Calculated properties

formula; case; functional; remark; surface stress f along the 7.19 Å cell axis (f > 0 for tension) [N/m]; surface stress ⊥ 7.19 Å cell edge (+ tensile, − compressive) [N/m]; shear surface stress along the 7.19 Å cell edge (absolute value) [N/m]
free-standing (101) slab of tetragonal (P42/nmc) ZrO2 with 6 cation layers; indexed on a 3.6 × 3.6 × 5.2 Å cell, 1×2 cell, bare; r2SCAN+rVV10; not checked against measurements; 3.26; 4.54; 0.01